{"formula": "oxygen adsorbed on Cu(111) after dosing 30 L O2 at 400 K", "xc": "kinetic Monte Carlo on r²SCAN (VASP)", "O adatom coverage [ML]": 0.17}
{"formula": "the insertion of SiH(OH) into H3Si-SH", "xc": "MP2 (Psi4, basis: jun-cc-pV(Q+d)Z)", "reaction energy ΔE [kJ/mol]": -198.53}
{"formula": "Co Σ5(210) grain boundary with P at interstitial site 1", "xc": "r2SCAN", "excess free volume [angstrom]": 0.734, "GB resistance-area product (RA) [fΩ m²]": 1.116}
{"formula": "F2(HO)Si-OCOF (CO2 elimination)", "xc": "B3LYP-D4 (Psi4)", "E_rxn [eV]": -1.017}
{"formula": "Si(+3)–O–Si(+3) pathway for silicon migration at the interface of (110)-oriented silicon with SiO2 (structural model B, across 27: Si–O–Si = 138°)", "xc": "HSE06", "form. energy w.r.t. the atom in c-Si [eV]": 3.63}
{"formula": "B for Si in plane 3 (site 1, with 4 Si as neighbours) at a contact of amorphous Ti0.50Si0.50 on Si, sample 5", "xc": "r²SCAN (our DFT code, on VASP's structure)", "E_seg relative to the bulk [eV]": -1.03, "change in electron Schottky barrier height [eV]": 0.369}
{"formula": "oxygen chemisorbed on a one-atom-thick copper overlayer on the (111) face of iridium", "xc": "r²SCAN (our DFT code, free layers: 2, k points: 12, layers: 4)", "differential O chemisorption energy (1/2 → 1 ML) [eV]": 0.4}
{"formula": "O/Re(1 ML)/Os/Pt(111) (ε = +2%)", "xc": "the mean of r²SCAN and BEEF-vdW", "O adatom adsorption energy (1/4 ML) [eV]": -3.72, "E_ads(O) from 1/4 to 1/2 ML [eV]": -3.60, "differential O chemisorption energy (1/2 → 1 ML) [eV]": -3.28, "ΔWF at 1/4 ML coverage [eV]": -0.10, "swap energy of the two topmost layers of the oxygen-covered surface [eV/atom]": 0.18}